DFT results

Within r²SCAN, tetragonal Ta2MoZn (P4/mmm) is found to have a DOS within ~0.2 eV of EF of 0.356 states/eV per atom, an unscreened plasma energy averaged over polarisation directions of 3.633 eV, a basal-plane Drude plasma energy ħω_p of 3.621 eV, a Drude plasma energy ħω_p along the c axis of 3.657 eV, a bulk resistivity × MFP, directional mean of 20.32 10⁻¹⁶ Ω m² and a basal-plane ρλ of 20.36 10⁻¹⁶ Ω m².
tetragonal Zr2WSi2 (P4/mbm) was studied in GGA-PBEsol, where its DOS within ~0.2 eV of EF equals 0.334 states/eV per atom, its arithmetic mean of the Voigt and Reuss shear moduli equals 121.3 GPa, its polycrystalline Young's modulus (Hill) equals 298.2 GPa, its elastic constant C11 equals 349.6 GPa, its elastic constant C12 equals 119.0 GPa and its elastic constant C13 equals 117.2 GPa.
trigonal HfWS2Te2 (P3m1) was studied in LDA, where its DOS within ~0.2 eV of EF equals 0.376 states/eV per atom.
Within r2SCAN+SOC, rhombohedral W4Pt (R-3m) is found to have a DOS within ~0.2 eV of EF of 0.880 states/eV per atom.
rhombohedral YNiAuZn (R3m) (with the lattice vectors of YNiCuZn) was studied in HSE06, where its DOS within ~0.2 eV of EF equals 0.424 states/eV per atom and its Fermi velocity averaged over the Fermi surface equals 6.658 10⁵ m/s.
orthorhombic SnPbGe2 (Pmc21) (+0.8% (001) biaxial strain) was studied in r²SCAN, where its DOS within ~0.2 eV of EF equals 0.065 states/eV per atom, its E_strain equals 1.334 meV atom⁻¹ and its mean in-plane stress σ∥ (positive = tensile) equals 0.887 GPa.
Within r²SCAN, tetragonal Mg3PtZn2 (P4/mmm) is found to have a DOS within ~0.2 eV of EF of 0.269 states/eV per atom, an unscreened plasma energy averaged over polarisation directions of 7.058 eV, a basal-plane Drude plasma energy ħω_p of 7.587 eV, a Drude plasma energy ħω_p along the c axis of 5.861 eV, a bulk resistivity × MFP, directional mean of 11.27 10⁻¹⁶ Ω m² and a basal-plane ρλ of 10.08 10⁻¹⁶ Ω m².
trigonal HfZrNbTe6 (P3m1) (-0.8% (0001) biaxial strain) was studied in r2SCAN+rVV10, where its DOS within ~0.2 eV of EF equals 0.428 states/eV per atom, its E_strain equals 1.204 meV atom⁻¹ and its mean in-plane stress σ∥ (positive = tensile) equals -0.763 GPa.
Within HSE06, NbZr2 (P6/mmm) is found to have a DOS within ~0.2 eV of EF of 0.911 states/eV per atom and a Fermi velocity averaged over the Fermi surface of 4.145 10⁵ m/s.
Within r²SCAN, Ir2Pt (Immm) is found to have a DOS within ~0.2 eV of EF of 1.180 states/eV per atom, a Fermi velocity averaged over the Fermi surface of 4.734 10⁵ m/s, an unscreened plasma energy averaged over polarisation directions of 8.043 eV and a bulk resistivity × MFP, directional mean of 4.581 10⁻¹⁶ Ω m².
tetragonal ZnFeSb (P4/nmm) was studied in r2SCAN+rVV10 (remark: doubtful: a missing or small moment may come from starting with too little spin, or none), where its DOS within ~0.2 eV of EF equals 0.606 states/eV per atom.
tetragonal Ge2Sn (P4/nmm) (with the lattice vectors of Ni2Sn) was studied in r²SCAN, where its DOS within ~0.2 eV of EF equals 0.353 states/eV per atom.
Within r²SCAN, orthorhombic Al4NP2Bi (Pmm2) is found to have a DOS within ~0.2 eV of EF of 0.246 states/eV per atom.
Within HSE06, hexagonal Zr4GaO2S (P-6m2) is found to have a DOS within ~0.2 eV of EF of 0.333 states/eV per atom.
Within GGA-PBEsol, V3Ru (Pm-3n) (remark: doubtful: the average over energy may be far from the value at the Fermi level itself, and can even change the other way) is found to have a DOS within ~0.2 eV of EF of 0.809 states/eV per atom.
Within HSE06, trigonal ScLa (P-3m1) is found to have a DOS within ~0.2 eV of EF of 1.100 states/eV per atom and a Fermi velocity averaged over the Fermi surface of 2.897 10⁵ m/s.